With HSE06, we obtain for ordered Ta0.75Nb0.25Pd (I4/mmm) a cell volume per atom of 16 Å^3/atom.